With r²SCAN+U, we obtain for Fe₄Rb₂O₇ (space group P3̄1m) a 4p-projected electron count per Rb site in the occupied bands of 5.9, a rubidium 4p band centre (filled states only, valence band top at zero) of -10.36 eV, a 3d-projected electron count per Fe site in the occupied bands of 5.7, an iron 3d band centre (filled states only, valence band top at zero) of -5.53 eV, a 2p-projected electron count per O site in the occupied bands of 5.2 and an oxygen 2p band centre (filled states only, valence band top at zero) of -2.73 eV.
Calculations on CuCoLa₂Ge₄ (space group Amm2) with r²SCAN yield a 5d-projected electron count per La site in the occupied bands of 2.2, an occupied La 5d band centre relative to EF of -2.66 eV, a 4f-projected electron count per La site in the occupied bands of 0.2, an occupied La 4f band centre relative to EF of -1.76 eV, a 3d-projected electron count per Co site in the occupied bands of 7.9 and an occupied Co 3d band centre relative to EF of -1.71 eV.
With r²SCAN, we obtain for MoNa₅O₄N (space group Cmcm) a 4d-projected electron count per Mo site in the occupied bands of 3.6, a molybdenum 4d band centre (filled states only, valence band top at zero) of -3.45 eV, a 2p-projected electron count per O site in the occupied bands of 5.1, an oxygen 2p band centre (filled states only, valence band top at zero) of -1.69 eV, a 2p-projected electron count per N site in the occupied bands of 4.1 and a nitrogen 2p band centre (filled states only, valence band top at zero) of -1.24 eV.
With r²SCAN+rVV10, we obtain for AgOsCl2F6 (space group Cmmm) a 2p-projected electron count per F site in the occupied bands of 5.5 and a fluorine 2p band centre (filled states only, valence band top at zero) of -4.51 eV.
Calculations on RhFe₆V (space group P4/mmm) with r²SCAN yield a 3d-projected electron count per V site in the occupied bands of 3.9, an occupied V 3d band centre relative to EF of -2.57 eV, a 3d-projected electron count per Fe site in the occupied bands of 6.7, an occupied Fe 3d band centre relative to EF of -2.75 eV, a 4d-projected electron count per Rh site in the occupied bands of 8.4 and an occupied Rh 4d band centre relative to EF of -3.33 eV.
With r²SCAN, we obtain for Pd₉Cr₂Te (space group P4/mmm) a 3d-projected electron count per Cr site in the occupied bands of 4.8, an occupied Cr 3d band centre relative to EF of -1.79 eV, a 4d-projected electron count per Pd site in the occupied bands of 9.3, an occupied Pd 4d band centre relative to EF of -2.76 eV, a 5s-projected electron count per Te site in the occupied bands of 1.8 and an occupied Te 5s band centre relative to EF of -12.40 eV.
With r²SCAN, we obtain for Hf₂ON₂ (space group P1) a 5d-projected electron count per Hf site in the occupied bands of 1.9, a hafnium 5d band centre (filled states only, valence band top at zero) of -3.45 eV, a 2p-projected electron count per O site in the occupied bands of 5.0, an oxygen 2p band centre (filled states only, valence band top at zero) of -4.25 eV, a 2p-projected electron count per N site in the occupied bands of 4.2 and a nitrogen 2p band centre (filled states only, valence band top at zero) of -2.31 eV.
With r²SCAN, we obtain for CaHfP₂O₈ (space group C2/m) a 5d-projected electron count per Hf site in the occupied bands of 1.7, a hafnium 5d band centre (filled states only, valence band top at zero) of -4.29 eV, a 3p-projected electron count per P site in the occupied bands of 1.0, a phosphorus 3p band centre (filled states only, valence band top at zero) of -5.07 eV, a 2p-projected electron count per O site in the occupied bands of 5.0 and an oxygen 2p band centre (filled states only, valence band top at zero) of -2.83 eV.
With r²SCAN+U, we obtain for Ru₃MnCu₃CaO₁₂ (space group R3̄) a 3d-projected electron count per Cu site in the occupied bands of 9.2, an occupied Cu 3d band centre relative to EF of -4.54 eV, a 3d-projected electron count per Mn site in the occupied bands of 4.9, an occupied Mn 3d band centre relative to EF of -4.16 eV, a 4d-projected electron count per Ru site in the occupied bands of 5.8 and an occupied Ru 4d band centre relative to EF of -4.28 eV.
Calculations on UPa₂K₂Te₆ (space group C2/m) with r²SCAN+rVV10 yield a 3p-projected electron count per K site in the occupied bands of 6.0, an occupied K 3p band centre relative to EF of -15.09 eV, a 6d-projected electron count per Pa site in the occupied bands of 2.5, a 5f-projected electron count per Pa site in the occupied bands of 1.8, an occupied Pa 5f band centre relative to EF of -0.92 eV and a 6d-projected electron count per U site in the occupied bands of 2.2.
With r²SCAN, we obtain for Mg3RhCu (space group Cmcm) a 4d-projected electron count per Rh site in the occupied bands of 9.0, an occupied Rh 4d band centre relative to EF of -2.18 eV, a 3d-projected electron count per Cu site in the occupied bands of 9.9 and an occupied Cu 3d band centre relative to EF of -3.20 eV.
With r²SCAN+rVV10, we obtain for SrAcAlS4 (space group P21/m) a 3p-projected electron count per Al site in the occupied bands of 1.7, a 6d-projected electron count per Ac site in the occupied bands of 1.8, a 5f-projected electron count per Ac site in the occupied bands of 0.5, an actinium 5f band centre (filled states only, valence band top at zero) of -2.98 eV, a 3p-projected electron count per S site in the occupied bands of 4.9 and a sulfur 3p band centre (filled states only, valence band top at zero) of -1.98 eV.
Calculations on SnCuTm (space group P6₃/mmc) with r²SCAN yield a 5p-projected electron count per Sn site in the occupied bands of 3.4 and an occupied Sn 5p band centre relative to EF of -2.77 eV.
With r²SCAN+rVV10, we obtain for SnIn₂Tl₂Cl₆ (space group C2/m) a 5s-projected electron count per Sn site in the occupied bands of 1.9, a tin 5s band centre (filled states only, valence band top at zero) of -4.96 eV, a 5p-projected electron count per Sn site in the occupied bands of 1.3, a 3p-projected electron count per Cl site in the occupied bands of 5.4 and a chlorine 3p band centre (filled states only, valence band top at zero) of -3.04 eV.
Calculations on MoCsSbO₆ (space group Ima2) with r²SCAN yield a 5p-projected electron count per Cs site in the occupied bands of 6.0, a cesium 5p band centre (filled states only, valence band top at zero) of -5.95 eV, a 4d-projected electron count per Mo site in the occupied bands of 3.4, a molybdenum 4d band centre (filled states only, valence band top at zero) of -4.21 eV, a 5s-projected electron count per Sb site in the occupied bands of 0.6 and an antimony 5s band centre (filled states only, valence band top at zero) of -8.03 eV.
Calculations on Mg6AlBi (space group Amm2) with r²SCAN yield a 3p-projected electron count per Al site in the occupied bands of 3.1, an occupied Al 3p band centre relative to EF of -2.82 eV, a 6s-projected electron count per Bi site in the occupied bands of 1.9, an occupied Bi 6s band centre relative to EF of -11.45 eV, a 6p-projected electron count per Bi site in the occupied bands of 4.3 and an occupied Bi 6p band centre relative to EF of -3.54 eV.
Calculations on CoRuGa2 (space group P4/mmm) with r²SCAN yield a 4p-projected electron count per Ga site in the occupied bands of 2.2 and an occupied Ga 4p band centre relative to EF of -4.30 eV.
With r²SCAN, we obtain for Heusler SnNi₂Sc (space group Fm3̄m) a 5p-projected electron count per Sn site in the occupied bands of 3.3 and an occupied Sn 5p band centre relative to EF of -3.80 eV.
Calculations on Al₂InSb₃ (space group Cc) with r²SCAN+rVV10 yield a 5p-projected electron count per Sb site in the occupied bands of 3.6 and an antimony 5p band centre (filled states only, valence band top at zero) of -2.56 eV.
With r²SCAN, we obtain for HfPdPtGa (space group F-43m) a 4s-projected electron count per Ga site in the occupied bands of 1.2, an occupied Ga 4s band centre relative to EF of -7.38 eV, a 4p-projected electron count per Ga site in the occupied bands of 2.5 and an occupied Ga 4p band centre relative to EF of -3.83 eV.
Calculations on BaPb₂B₂O₆ (space group P3̄) with r²SCAN+rVV10 yield a 5p-projected electron count per Ba site in the occupied bands of 5.9, a barium 5p band centre (filled states only, valence band top at zero) of -10.16 eV, a 6s-projected electron count per Pb site in the occupied bands of 1.7, a lead 6s band centre (filled states only, valence band top at zero) of -5.50 eV, a 6p-projected electron count per Pb site in the occupied bands of 1.2 and a lead 6p band centre (filled states only, valence band top at zero) of -2.64 eV.
Calculations on Al₃Sc₁₀Sb₃ (space group P6̄2m) with r²SCAN yield a 3d-projected electron count per Sc site in the occupied bands of 1.9, an occupied Sc 3d band centre relative to EF of -1.39 eV, a 3p-projected electron count per Al site in the occupied bands of 2.8, an occupied Al 3p band centre relative to EF of -1.61 eV, a 5s-projected electron count per Sb site in the occupied bands of 1.5 and an occupied Sb 5s band centre relative to EF of -10.19 eV.
With r²SCAN, we obtain for Cu₄Zr₂YSi₄ (space group Immm) a 4d-projected electron count per Y site in the occupied bands of 2.5, an occupied Y 4d band centre relative to EF of -2.91 eV, a 4d-projected electron count per Zr site in the occupied bands of 3.2, an occupied Zr 4d band centre relative to EF of -2.95 eV, a 3d-projected electron count per Cu site in the occupied bands of 9.7 and an occupied Cu 3d band centre relative to EF of -4.10 eV.
With r²SCAN, we obtain for Ir₃U₂Si₅ (space group Ibam) a 6d-projected electron count per U site in the occupied bands of 2.8, an occupied U 6d band centre relative to EF of -3.61 eV, a 5f-projected electron count per U site in the occupied bands of 3.0, an occupied U 5f band centre relative to EF of -0.69 eV, a 5d-projected electron count per Ir site in the occupied bands of 8.0 and an occupied Ir 5d band centre relative to EF of -3.82 eV.
Calculations on CuIrTiMg (space group F4̄3m) with r²SCAN yield a 3d-projected electron count per Ti site in the occupied bands of 3.0, an occupied Ti 3d band centre relative to EF of -2.39 eV, a 5d-projected electron count per Ir site in the occupied bands of 8.3, an occupied Ir 5d band centre relative to EF of -3.14 eV, a 3d-projected electron count per Cu site in the occupied bands of 9.7 and an occupied Cu 3d band centre relative to EF of -3.44 eV.
Calculations on YbMnSb2 (space group P4/nmm) with r²SCAN yield a 5d-projected electron count per Yb site in the occupied bands of 1.9, a 4f-projected electron count per Yb site in the occupied bands of 13.8, an occupied Yb 4f band centre relative to EF of -0.21 eV, a 3d-projected electron count per Mn site in the occupied bands of 5.5, an occupied Mn 3d band centre relative to EF of -3.69 eV and a 5s-projected electron count per Sb site in the occupied bands of 1.5.
Calculations on cubic caesium silver antimony bromide with r²SCAN+rVV10 yield a 5p-projected electron count per Sb site in the occupied bands of 2.2, a 4p-projected electron count per Br site in the occupied bands of 5.5 and a bromine 4p band centre (filled states only, valence band top at zero) of -2.83 eV.
Calculations on Zn₉Pt₄Ti₁₁ (space group Cmmm) with r²SCAN yield a 3d-projected electron count per Ti site in the occupied bands of 3.1, an occupied Ti 3d band centre relative to EF of -1.79 eV, a 5d-projected electron count per Pt site in the occupied bands of 8.9, an occupied Pt 5d band centre relative to EF of -4.50 eV, a 3d-projected electron count per Zn site in the occupied bands of 9.9 and an occupied Zn 3d band centre relative to EF of -7.34 eV.
Calculations on Y2Co2IrB6 (space group Cmmm) with r²SCAN yield a 2p-projected electron count per B site in the occupied bands of 2.6 and an occupied B 2p band centre relative to EF of -4.05 eV.
Calculations on CsRbMgPb (space group P21/m) with r²SCAN yield a 5p-projected electron count per Cs site in the occupied bands of 6.0, a cesium 5p band centre (filled states only, valence band top at zero) of -10.09 eV, a 4p-projected electron count per Rb site in the occupied bands of 6.0, a rubidium 4p band centre (filled states only, valence band top at zero) of -12.60 eV, a 6s-projected electron count per Pb site in the occupied bands of 1.8 and a lead 6s band centre (filled states only, valence band top at zero) of -7.77 eV.
With r²SCAN, we obtain for CuGa2Al6 (space group Immm) a 3d-projected electron count per Cu site in the occupied bands of 9.7, an occupied Cu 3d band centre relative to EF of -4.74 eV, a 4s-projected electron count per Ga site in the occupied bands of 1.0, an occupied Ga 4s band centre relative to EF of -7.77 eV, a 4p-projected electron count per Ga site in the occupied bands of 2.6 and an occupied Ga 4p band centre relative to EF of -4.05 eV.
With r²SCAN, we obtain for ZnSr₂O₃ (space group C2/c) a 3d-projected electron count per Zn site in the occupied bands of 9.9, a zinc 3d band centre (filled states only, valence band top at zero) of -4.82 eV, a 2p-projected electron count per O site in the occupied bands of 5.4 and an oxygen 2p band centre (filled states only, valence band top at zero) of -1.66 eV.